Crystal	Space group	Case	Functional	Remark	Isotropic HFCC of ²⁹Si [MHz]	Anisotropic part b of the silicon-29 hyperfine interaction (where A∥ = a + 2b) [MHz]
diamond cubic silicon	Fd3̄m	substitutional sulfur, charge +1, spin 1/2, about C3v symmetry, nucleus: Si with 4 Si at 2.35 to 2.37 Å, 2.35 Å from the atom with the most spin, mean of 9 alike	PBEsol on HSE06 geometries	the isotropic part lacks core polarization	3.85	0.09